First-principles data

According to HSE06, a sheet of InB2N3 (+1.5% uniaxial strain in its plane, at right angles to a shortest lattice vector) has a theoretical minimum vertical band gap of 4.339 eV.